Compound  Space group  Case  Method  Remark  Result  measured
PdCuSn8  C222  -  r2SCAN  doubtful: it includes the strain energy of another functional's geometry  ΔHf -0.01 eV per atom  -
SnPbS2  -  two-dimensional crystal, biaxial strain ε∥ = +1.5%  HSE06@PBE  doubtful  electron affinity χ 3.20 eV  -
cubic WO3  Pm-3m, no. 221  uniaxially strained by +2% along [001]  PBEsol  -  calculated direct gap Eg,dir 1.491 eV  unstrained WO3 (P21/c): smallest direct gap = 3.5 eV (direct optical gap, photoelectrochemical)
tetragonal TiPbO3  P4mm, no. 99  -  WC  doubtful: it includes the strain energy of another functional's geometry  relative energy vs. the Pm-3m polymorph -11.81 meV per atom  -